In experiments on SnO (P4/nmm), the band gap is 0.7 eV (indirect, optical absorption). LDA predicts that alpha-SnO in P4/nmm (remark: doubtful: the result may owe much to the strain of another method's geometry) has a calculated band-gap energy of 0.0 eV.